Calculations on the (110) surface plane of scandium niobium phosphide ScNbP in Pnma (9.4 Å thick layer) with PBEsol yield a WF of 3.6 eV.